monoclinic Dy2OS2 (space group P2_1/c); r²SCAN; phonon free energy at 50 K 42 meV/atom; phonon free energy at 100 K 39 meV/atom; phonon free energy at 200 K 24 meV/atom; phonon free energy at 298 K -1 meV/atom; phonon free energy at 600 K -119 meV/atom; phonon free energy at 1000 K -333 meV/atom
orthorhombic lanthanum monogermanide (LaGe) (space group Cmcm); r²SCAN; phonon free energy at 50 K 21 meV/atom; phonon free energy at 100 K 15 meV/atom; phonon free energy at 200 K -11 meV/atom; phonon free energy at 298 K -48 meV/atom; phonon free energy at 600 K -207 meV/atom; phonon free energy at 1000 K -477 meV/atom
orthorhombic BaP10 (space group Cmc2_1); r²SCAN; phonon free energy at 50 K 50 meV/atom; phonon free energy at 100 K 47 meV/atom; phonon free energy at 200 K 33 meV/atom; phonon free energy at 298 K 10 meV/atom; phonon free energy at 600 K -98 meV/atom; phonon free energy at 1000 K -299 meV/atom
orthorhombic Ba3SrTe4 (space group Cmmm); r2SCAN+rVV10; phonon free energy at 50 K 14 meV/atom; phonon free energy at 100 K 6 meV/atom; phonon free energy at 200 K -27 meV/atom; phonon free energy at 298 K -72 meV/atom; phonon free energy at 600 K -255 meV/atom; phonon free energy at 1000 K -557 meV/atom
orthorhombic Sb2O2(SO4) (space group P2_12_12); r2SCAN+rVV10; phonon free energy at 50 K 79 meV/atom; phonon free energy at 100 K 76 meV/atom; phonon free energy at 200 K 64 meV/atom; phonon free energy at 298 K 46 meV/atom; phonon free energy at 600 K -45 meV/atom; phonon free energy at 1000 K -218 meV/atom
orthorhombic LAO (LaAlO3) (space group Cmcm); r²SCAN; phonon free energy at 50 K 71 meV/atom; phonon free energy at 100 K 70 meV/atom; phonon free energy at 200 K 61 meV/atom; phonon free energy at 298 K 44 meV/atom; phonon free energy at 600 K -41 meV/atom; phonon free energy at 1000 K -208 meV/atom
rhombohedral ZnTe6O13 (space group R-3); r²SCAN; phonon free energy at 50 K 60 meV/atom; phonon free energy at 100 K 57 meV/atom; phonon free energy at 200 K 45 meV/atom; phonon free energy at 298 K 25 meV/atom; phonon free energy at 600 K -75 meV/atom; phonon free energy at 1000 K -263 meV/atom
Ba3Sr3NbO8 (space group R-3m); r²SCAN; phonon free energy at 50 K 41 meV/atom; phonon free energy at 100 K 38 meV/atom; phonon free energy at 200 K 21 meV/atom; phonon free energy at 298 K -5 meV/atom; phonon free energy at 600 K -125 meV/atom; phonon free energy at 1000 K -344 meV/atom
Sr2CaSe3 (space group Immm); r2SCAN+rVV10; phonon free energy at 50 K 24 meV/atom; phonon free energy at 100 K 19 meV/atom; phonon free energy at 200 K -4 meV/atom; phonon free energy at 298 K -39 meV/atom; phonon free energy at 600 K -189 meV/atom; phonon free energy at 1000 K -447 meV/atom
triclinic Ba2YMoO6 (space group P-1); r2SCAN+U; phonon free energy at 50 K 51 meV/atom; phonon free energy at 100 K 49 meV/atom; phonon free energy at 200 K 35 meV/atom; phonon free energy at 298 K 12 meV/atom; phonon free energy at 600 K -96 meV/atom; phonon free energy at 1000 K -296 meV/atom
monoclinic Cu2AlSe2S (space group Cc); r²SCAN; phonon free energy at 50 K 35 meV/atom; phonon free energy at 100 K 32 meV/atom; phonon free energy at 200 K 13 meV/atom; phonon free energy at 298 K -15 meV/atom; phonon free energy at 600 K -144 meV/atom; phonon free energy at 1000 K -374 meV/atom
Y2O2(SeO4) (space group I41/acd); r²SCAN; phonon free energy at 50 K 70 meV/atom; phonon free energy at 100 K 69 meV/atom; phonon free energy at 200 K 61 meV/atom; phonon free energy at 298 K 45 meV/atom; phonon free energy at 600 K -39 meV/atom; phonon free energy at 1000 K -204 meV/atom
cubic HgZn3S4 (space group P-43m); r²SCAN; phonon free energy at 50 K 35 meV/atom; phonon free energy at 100 K 31 meV/atom; phonon free energy at 200 K 12 meV/atom; phonon free energy at 298 K -17 meV/atom; phonon free energy at 600 K -149 meV/atom; phonon free energy at 1000 K -382 meV/atom
tetragonal Li2GaAlSe4 (space group I-4); r²SCAN; phonon free energy at 50 K 39 meV/atom; phonon free energy at 100 K 35 meV/atom; phonon free energy at 200 K 18 meV/atom; phonon free energy at 298 K -9 meV/atom; phonon free energy at 600 K -133 meV/atom; phonon free energy at 1000 K -357 meV/atom
gamma-potassium nitrate; r²SCAN; phonon free energy at 50 K 89 meV/atom; phonon free energy at 100 K 85 meV/atom; phonon free energy at 200 K 70 meV/atom; phonon free energy at 298 K 47 meV/atom; phonon free energy at 600 K -55 meV/atom; phonon free energy at 1000 K -241 meV/atom
Ba3PtAl10O20 (space group C2/m); r²SCAN; phonon free energy at 50 K 81 meV/atom; phonon free energy at 100 K 80 meV/atom; phonon free energy at 200 K 73 meV/atom; phonon free energy at 298 K 59 meV/atom; phonon free energy at 600 K -16 meV/atom; phonon free energy at 1000 K -168 meV/atom
hexagonal rubidium hexafluorotitanate (Rb2TiF6) (space group P6_3mc); r²SCAN; phonon free energy at 50 K 44 meV/atom; phonon free energy at 100 K 39 meV/atom; phonon free energy at 200 K 20 meV/atom; phonon free energy at 298 K -8 meV/atom; phonon free energy at 600 K -134 meV/atom; phonon free energy at 1000 K -359 meV/atom
monoclinic Sr6AlRu2O12 (space group C2/m); r²SCAN; phonon free energy at 50 K 56 meV/atom; phonon free energy at 100 K 54 meV/atom; phonon free energy at 200 K 43 meV/atom; phonon free energy at 298 K 24 meV/atom; phonon free energy at 600 K -74 meV/atom; phonon free energy at 1000 K -260 meV/atom
tetragonal gadolinium thiophosphate (GdPS4) (space group I4_1/acd); r²SCAN; phonon free energy at 50 K 46 meV/atom; phonon free energy at 100 K 42 meV/atom; phonon free energy at 200 K 27 meV/atom; phonon free energy at 298 K 1 meV/atom; phonon free energy at 600 K -115 meV/atom; phonon free energy at 1000 K -328 meV/atom
wurtzite cadmium selenide; r2SCAN+rVV10; phonon free energy at 50 K 21 meV/atom; phonon free energy at 100 K 14 meV/atom; phonon free energy at 200 K -14 meV/atom; phonon free energy at 298 K -54 meV/atom; phonon free energy at 600 K -218 meV/atom; phonon free energy at 1000 K -497 meV/atom
monoclinic Cu2CdSiTeS3 (space group Cm); r²SCAN; phonon free energy at 50 K 36 meV/atom; phonon free energy at 100 K 32 meV/atom; phonon free energy at 200 K 12 meV/atom; phonon free energy at 298 K -17 meV/atom; phonon free energy at 600 K -150 meV/atom; phonon free energy at 1000 K -384 meV/atom
cubic LiGaRh4O8 (space group F-43m); r²SCAN; phonon free energy at 50 K 74 meV/atom; phonon free energy at 100 K 73 meV/atom; phonon free energy at 200 K 67 meV/atom; phonon free energy at 298 K 55 meV/atom; phonon free energy at 600 K -18 meV/atom; phonon free energy at 1000 K -169 meV/atom
Y6N5 (space group C2/m); r²SCAN; phonon free energy at 50 K 51 meV/atom; phonon free energy at 100 K 50 meV/atom; phonon free energy at 200 K 40 meV/atom; phonon free energy at 298 K 21 meV/atom; phonon free energy at 600 K -77 meV/atom; phonon free energy at 1000 K -264 meV/atom
monoclinic PdP2O7 (space group P2_1/c); r²SCAN; phonon free energy at 50 K 97 meV/atom; phonon free energy at 100 K 96 meV/atom; phonon free energy at 200 K 90 meV/atom; phonon free energy at 298 K 78 meV/atom; phonon free energy at 600 K 12 meV/atom; phonon free energy at 1000 K -127 meV/atom